First-principles data

KNi2In9 in P6/mmm, biaxially strained by +2% in the (11-20) plane, cell otherwise fixed; PBEsol; density of states within about 0.4 eV of the Fermi energy: 0.356 states/eV per atom; total energy per atom referenced to zero strain: 6.386 meV/atom; average in-plane stress (σ_xx + σ_yy)/2 (tensile > 0): 2.099 GPa
CoNi3Si8 in Imma; r2SCAN (remark: doubtful); density of states within about 0.4 eV of the Fermi energy: 0.149 states/eV per atom
WSbO5 in Pnma; PBEsol; density of states within about 0.4 eV of the Fermi energy: 0.239 states/eV per atom
CuNi4FeS8 in F-43m; WC; density of states within about 0.4 eV of the Fermi energy: 0.569 states/eV per atom
HfWO4 in P21/c, +1% uniaxial strain along [010]; WC; density of states within about 0.4 eV of the Fermi energy: 0.554 states/eV per atom
Ti2TaNbO8 in Pnc2; LDA (remark: doubtful); density of states within about 0.4 eV of the Fermi energy: 0.560 states/eV per atom
W3Ti4MoSi8 in Pm, biaxially strained by -0.8% in the (010) plane; PBEsol; density of states within about 0.4 eV of the Fermi energy: 0.612 states/eV per atom; total energy per atom referenced to zero strain: 1.858 meV/atom; average in-plane stress (σ_xx + σ_yy)/2 (tensile > 0): -2.816 GPa
WMo3N2 in Cm, -4.5% biaxial strain in the (001) plane, other dimensions held; r2SCAN; density of states within about 0.4 eV of the Fermi energy: 0.542 states/eV per atom; average in-plane stress (σ_xx + σ_yy)/2 (tensile > 0): -40.70 GPa
Hf5As5O2 in C2/m; optB88-vdW; density of states within about 0.4 eV of the Fermi energy: 0.391 states/eV per atom
Pt7PdGeSi7 in Pm, +0.75% uniaxial strain along [001]; r2SCAN; density of states within about 0.4 eV of the Fermi energy: 0.260 states/eV per atom; total energy per atom referenced to zero strain: 0.460 meV/atom; uniaxial normal stress (compression negative): 1.363 GPa
TiWAlC in P-6m2, ordered P-6m2 structure with 0% unlike-atom pairs; r2SCAN; density of states within about 0.4 eV of the Fermi energy: 0.374 states/eV per atom
Nb3VSe6 in P6_322; PBEsol; density of states within about 0.4 eV of the Fermi energy: 0.213 states/eV per atom; spin polarisation near the Fermi level: 61.56 %; maximum spin magnetic moment on a single atom: 1.813 Bohr magnetons
C14 HfFe2 in P63/mmc; PBE; density of states within about 0.4 eV of the Fermi energy: 0.869 states/eV per atom; spin polarisation near the Fermi level: -8.34 %; maximum spin magnetic moment on a single atom: 1.806 Bohr magnetons
orthorhombic PdS2; rev-vdW-DF2 (remark: doubtful: it relaxed to a cell whose proportions differ from the given one's by over 8%); density of states within about 0.4 eV of the Fermi energy: 0.322 states/eV per atom
Ta2Nb3MoC6 in P3m1; PW91; density of states within about 0.4 eV of the Fermi energy: 0.377 states/eV per atom
W2Zr2S5Se3 in P3m1; r²SCAN+rVV10; density of states within about 0.4 eV of the Fermi energy: 0.205 states/eV per atom